{"compound": "4H-silicon carbide", "system": "Be on the Si site (Be_Si), 4H polytype, charge 0, spin 1, on the hexagonal site of Si, about Cs symmetry", "method": "PBEsol on HSE06 geometries", "total spin population on the Be atoms [electrons]": 0.09, "total spin population on the C atoms [electrons]": 1.75, "total spin population on the Si atoms [electrons]": 0.16}